First-principles data

According to DFT-HSE06, the (100) surface of KSn(C₂O₄)F (space group P2₁/c) (Sn termination above O, from the bulk band edges) has an electron affinity χ of 2.5 eV.
According to DFT-r2SCAN, the (001) surface of Ba₂P₂TeO₉ (space group P1̄) (O termination above Ba, from the bulk band edges) has an electron affinity χ of 2.2 eV.
According to r²SCAN+U+rVV10, the (001) surface of lindbergite (MnC₂O₄·2H₂O) (2 O termination above CH₂, from the bulk band edges) has an electron affinity χ of 4.4 eV.
Experiment gives Cr2O3 (R-3c) an electron affinity of 3.93 eV. According to DFT-HSE06, the (011̄2) surface of Cr₂O₃ (space group R3̄c) (O termination above Cr, from the bulk band edges) has an electron affinity χ of 2.2 eV.